Computed values

When Pa3NpN7 (space group Cmcm) is calculated with r²SCAN, the Bader volume averaged over Pa sites is 16.2 Å^3, the Bader volume averaged over Np sites is 15.2 Å^3 and the Bader volume averaged over N sites is 13.0 Å^3. When NiTe5 (space group Cmmm) is calculated with r2SCAN+rVV10, the formation energy from the elements is -0.01 eV atom⁻¹. When cubic Co2NbSn is calculated with r²SCAN, the bare Drude plasma energy is 3.31 eV, the lowest plasmon energy is 18.28 eV, the solar absorptance of an opaque sample is 50 %, the light transmittance τv of a 10 nm layer is 10 % and the mean interband ε″ (800–2500 nm) is 8.4. When CaCu2V2O8 (space group P21/c) is calculated with r2SCAN shifted to the HSE06 gap, the refractive index along c* at a wavelength of 589 nm is 2.01, the refractive index at 589 nm for light polarized along b is 2.15 and the refractive index along the a axis at 589 nm is 2.16. We ran r2SCAN+SOC on NaSr2AlAs3 (space group C2/m) and found that its spin splitting of the valence band is 0.00 meV, its valence-band spin-splitting constant is 0.00 eV Å, its conduction-band spin splitting is 0.00 meV and its conduction-band spin-splitting constant α is 0.00 eV Å. We ran r2SCAN+rVV10 shifted to the HSE06 gap on Tl4S3 (space group P2_1/c) and found that its calculated onset–gap separation (E_onset − E_gap) is 0.06 eV, its optical absorption edge at 10 μm⁻¹ (direct transitions only) is 1.81 eV, its α at 589 nm (direct transitions only) is 23 per μm and its ideal PCE at 0.5 μm absorber thickness (direct transitions only) is 30.7 %. We ran r²SCAN on K2ThO3 (space group C2/m) and found that its EFG Vzz (Th) is 26.7 ×10²¹ V/m², its η of the EFG at Th is 0.10, its Th quadrupolar coupling magnitude is 2007 MHz and its highest-frequency Th NQR line is 601 MHz. When C4H6CuN3 (space group I-42d) is calculated with r2SCAN+SOC, the SOC-corrected r2SCAN band gap is 2.37 eV. When KSmHP3O10 (space group P-1) is calculated with r2SCAN shifted to the HSE06 gap (remark: 4f levels left out), the optical absorption edge at 1 μm⁻¹ (direct transitions only) is 8.06 eV, the calculated onset–gap separation (E_onset − E_gap) is 0.63 eV, the optical absorption edge at 10 μm⁻¹ (direct transitions only) is 8.57 eV, the α at 589 nm (direct transitions only) is 0.00 per μm and the ideal PCE at 0.5 μm absorber thickness (direct transitions only) is 0.0 %. We ran r2SCAN+rVV10 on Li2TlAsBr6 (space group R-3) and found that its volume per atom is 29.9 Å³ per atom. We ran r²SCAN on Rb2Nd(NO3)5·4H2O (space group Cc) and found that its occupation n_1s per H atom is 0.4, its centroid of the occupied H 1s PDOS (E_VBM = 0) is -6.42 eV, its occupation n_2p per O atom is 4.6 and its centroid of the occupied O 2p PDOS (E_VBM = 0) is -2.99 eV. We ran r²SCAN on Sr3Mg4In2 (space group C2/m) and found that its ρλ along the worst axis is 41.1 ×10⁻¹⁶ Ω m². We ran r2SCAN+U on BaTm2NiO5 (space group Immm) and found that its 44 component of the elastic stiffness tensor in Voigt notation is 66.8 GPa, its 55 component of the elastic stiffness tensor in Voigt notation is 111 GPa and its 66 component of the elastic stiffness tensor in Voigt notation is 49.6 GPa. We ran r²SCAN on Ti3Zn (space group Pm-3n) and found that its small-sphere absorption in water over the 400–700 nm range is 17 μm²/μm³ and its small-sphere absorption in water over the 700–1350 nm range is 3.5 μm²/μm³. When ScIr3Al2 (space group P4/mmm) is calculated with r²SCAN, the lightness in the CIE L*a*b* color space is 73, the a* value is 3, the yellowness (b*) is 3 and the C* (CIELAB color) is 4. We ran r²SCAN on K2Cu3RuF12 (space group C2) and found that its minimum copper–fluorine bond distance d_min is 1.89 Å, its minimum ruthenium–fluorine bond distance d_min is 1.93 Å and its minimum potassium–fluorine bond distance d_min is 2.75 Å.